DFT results

According to r²SCAN, As1 Te2 Tl1 [P2/c] has a magnetization M of 0.00 μB/atom.
According to r²SCAN, Fe3 Sb4 U3 [I-43d] has a magnetization M of 0.00 μB/atom.
At the GGA-PBEsol level, Ba1 Pt2 Zn2 [I4/mmm] shows a magnetization M of 0.00 μB/atom.
According to r²SCAN, B6 Cu1 Si1 [Cmce] has a magnetization M of 0.00 μB/atom.
According to r²SCAN, Ba1 Nb2 O6 [P4] has a magnetization M of 0.00 μB/atom.
According to r2SCAN+rVV10, Hf1 I2 Se1 [Pnma] has a magnetization M of 0.00 μB/atom.
At the r²SCAN level, Br3 Cd1 Nd1 O1 [P-3m1] (remark: 4f moments left out) shows a magnetization M of 0.00 μB/atom.
At the r²SCAN level, Tc3 Ti1 [P4/mmm] shows a magnetization M of 0.00 μB/atom.
According to r2SCAN+rVV10, orthorhombic CuSe2 has a magnetization M of 0.00 μB/atom.
At the GGA-PBEsol level, K1 O3 Tc1 [Pm-3m] shows a magnetization M of 0.00 μB/atom.
At the r²SCAN level, CaBe2Ge2-type NdNi2As2 (remark: 4f moments left out) shows a magnetization M of 0.00 μB/atom.
According to r2SCAN+rVV10, CrB-type LaGa (remark: the magnetic order is undecided) has a magnetization M of 0.06 μB/atom.
According to r²SCAN, I1 P1 Zn2 [P-4m2] has a magnetization M of 0.00 μB/atom.
According to r2SCAN+rVV10, Fr1 H1 [Fm-3m] has a magnetization M of 0.00 μB/atom.
At the r²SCAN level, Al5 C3 N1 [P63mc] shows a magnetization M of 0.00 μB/atom.
According to r²SCAN, Na2Mg11Ga6 [R-3m] has a magnetization M of 0.00 μB/atom.
According to r²SCAN, Ge1 K2 O4 Zn1 [I-4] has a magnetization M of 0.00 μB/atom.
According to r²SCAN, Mg1 Na2 S4 Sn1 [I-42m] has a magnetization M of 0.00 μB/atom.
According to r²SCAN, Cs1 O4 Tl1 W1 [P-1] has a magnetization M of 0.00 μB/atom.
According to r2SCAN+U+rVV10, Br3 Mn1 [R-3c] has a magnetization M of 1.00 μB/atom.
According to GGA-PBEsol, C2 Nb1 Zr1 [R-3m] has a magnetization M of 0.00 μB/atom.
At the r²SCAN level, Ag1 Ca1 O6 Pb2 [Cmmm] shows a magnetization M of 0.00 μB/atom.
According to r2SCAN+D4, Hg1 I2 [P-3m1] has a magnetization M of 0.00 μB/atom.
At the r²SCAN level, C3 Lu2 N6 [R-3c] shows a magnetization M of 0.00 μB/atom.
At the r²SCAN level, B2 La1 Ni1 Rh2 [Cmmm] shows a magnetization M of 0.00 μB/atom.
According to r2SCAN+U, Fe1 O6 Ta1 Zn2 [R3] has a magnetization M of 0.00 μB/atom.
At the r²SCAN level, L10 CoNi shows a magnetization M of 1.29 μB/atom. Experimentally, Co0.5Ni0.5 (alloy, fcc, Fm-3m) has a saturation moment per atom of 1.173 μB (298 K).
According to r2SCAN+rVV10, Br6 Cu2 Zr1 [R-3] has a magnetization M of 0.00 μB/atom.
At the r2SCAN+rVV10 level, SrGeSeS [P21/c] shows a magnetization M of 0.00 μB/atom.
At the r2SCAN+rVV10 level, Ag2 Bi1 I5 [I4/m] shows a magnetization M of 0.00 μB/atom.
According to rev-vdW-DF2, PbSc2Br6Cl2 [P2] has a magnetization M of 0.00 μB/atom.
According to r²SCAN, H1 Se4 Ta2 [R3m] (remark: the magnetic order is undecided) has a magnetization M of 0.11 μB/atom.